Calculated properties

the Σ17 (410)[001] symmetric tilt grain boundary in diamond-cubic C / HSE06 (remark: not checked against measurements) / grain boundary formation energy: 4.163 J m-2
the Σ9 (552)/(-1-12)[1-10] asymmetric tilt grain boundary in CsCl-type NiAl / PBEsol (remark: not checked against measurements; may depend on the cell's size) / grain boundary formation energy: 1.160 J m-2
the Σ83 (119)[1-10] symmetric tilt grain boundary in fluorite CoSi2 / RPBE (remark: not checked against measurements; may include another fault beside the boundary; a lower structure may exist) / grain boundary formation energy: 0.945 J m-2
the Σ5 (210)[001] symmetric tilt grain boundary in CsCl-type IrAl / r2SCAN (remark: not checked against measurements) / GBE: 1.475 J m-2 / V_exc per unit area: 0.44 angstrom
the Σ33 (225)[1-10] symmetric tilt grain boundary in CsCl-type RuAl / RPBE (remark: not checked against measurements; a lower structure may exist) / grain boundary formation energy: 1.244 J m-2
Σ25[001](430) STGB in BCC Mo / RPBE (remark: the same calculation in r2SCAN missed its lab check) / grain boundary formation energy: 1.500 J m-2
the Σ83 (992)[1-10] symmetric tilt grain boundary in bcc W / r2SCAN (remark: this method missed its lab check) / GBE: 2.458 J m-2 / V_exc per unit area: 0.28 angstrom
the (111) twin boundary in monoclinic ZrO2 / HSE06 (remark: not checked against measurements) / grain boundary formation energy: 0.998 J m-2
asymmetric 41.0° grain boundary (1 -11 7)/(3 -3 1) (Σ57) in fcc Ir / PBEsol (remark: not checked against measurements) / GBE: 1.96 J m-2
Σ35 (513)[11-2] symmetric tilt grain boundary in diamond-cubic Si / RPA (remark: not checked against measurements; a coarse k-mesh) / grain boundary formation energy: 0.489 J m-2
Σ37 (750)[001] symmetric tilt grain boundary in fcc Cu / r2SCAN (remark: this method missed its lab check) / GBE: 0.774 J m-2 / V_exc per unit area: 0.20 angstrom
Σ5 (430)/(100)[001] asymmetric tilt boundary in an fcc Al bicrystal / RPBE (remark: the same calculation in r2SCAN missed its lab check) / grain boundary formation energy: 0.509 J m-2
(11-22) twin boundary in WC-type WC / r2SCAN (remark: not checked against measurements) / GBE: 3.579 J m-2 / V_exc per unit area: 0.13 angstrom
the Σ29 (423)[11-2] symmetric tilt grain boundary in bcc Nb / RPBE (remark: the same calculation in r2SCAN missed its lab check) / grain boundary formation energy: 1.052 J m-2
(501) symmetric tilt boundary about the [010] axis in β-phase Sn / RPBE (remark: the same calculation in r2SCAN missed its lab check; a lower structure may exist; may depend on the cell's size; sensitive to the k-points) / grain boundary formation energy: 0.143 J m-2
asymmetric 45° grain boundary (11 -2 -9 -8)/(-3 10 -7 -12) in hcp Ru / r2SCAN (remark: not checked against measurements) / GBE: 2.2 J m-2